r²SCAN predicts that InPbSi [P6₃/mmc] (pressure: 1.5 GPa) has a volume per atom of 24.0 A^3/atom. PBEsol gives L11 NiCu [R-3m] a volume per atom of 10.8 A^3/atom.